Calculated properties

Mo2 Ni1 W3 (Amm2) by HISS -> density of states within about 0.2 eV of the Fermi level 0.390 states/eV per atom